Q: What does MACE-MPA-0 (machine-learned potential) give for Ba2AlNbO6 (P4/mmm)?
A: The lowest ω_opt(Γ) (< 0 if imaginary) is 61.05 cm-1.